Within optB86b-vdW, Mn<sub>3</sub>Al (space group #139) ((001) biaxial strain, ε = +1%) is found to have a net magnetic moment of 0.3 μB per atom.
LuNbO4 (space group P-4m2) was studied in revPBE (remark: doubtful), where its mean electron effective mass equals 0.61 electron masses.
ordered MoSe<sub>0.5</sub>Te<sub>1.5</sub> (space group #156) (uniaxial [11-20] strain of +2%, laterally clamped) was studied in PET-MAD-S 1.6+D3(BJ) (machine-learned potential), where its lowest optical phonon at the zone centre (negative if imaginary) equals 18.55 cm⁻¹.
Within LDA, In<sub>3</sub>PAs<sub>2</sub> (space group #119) is found to have an energy relative to the C2221 order of 1.745 meV/atom.
Within PBE, TiSiO<sub>4</sub> (space group #65) ((010) biaxial strain, ε = +1.6%) is found to have a longest distance from O to its first shell of neighbours of 2.018 Å and a strain normal to the (010) plane of -0.274 %.
ordered In<sub>0.75</sub>Ga<sub>0.25</sub>N (space group #215) was studied in PET-OMAD-S (machine-learned potential), where its Vickers hardness (empirical estimate) equals 9.082 GPa, its longitudinal speed of sound in a polycrystal equals 5.710 km/s, its transverse speed of sound in a polycrystal equals 2.979 km/s and its elastic Debye temperature equals 407.9 K.
Within PBE, ordered AlAs<sub>0.5</sub>Sb<sub>0.5</sub> (space group #31) ([010] axis strained uniaxially by -3%) is found to have a mean electron effective mass of 0.33 electron masses.
CuInO<sub>2</sub> (space group #156) (lattice fixed to that of CuGaO<sub>2</sub>) was studied in PBEsol, where its mean distance to the nearest neighbour equals 1.960 Å and its mean distance from the In site to its 4 nearest neighbours equals 2.079 Å.
NbNi<sub>9</sub>Al<sub>2</sub> (space group #123) ([100] axis strained uniaxially by +0.75%) was studied in optB88-vdW, where its volume equals 12 Å³ per atom.
TaNbN (space group #156) was studied in PBE, where its volume equals 14 Å³ per atom.
alpha2-Ti<sub>3</sub>Al ((0001) biaxial strain, ε = -0.75%) was studied in EAM (force field), where its energy relative to the unstrained cell equals 1.477 meV/atom and its mean in-plane stress, positive in tension equals -1.879 GPa.
AlBiFe2O6 (space group R3) was studied in PBEsol, where its volume equals 11 Å³ per atom.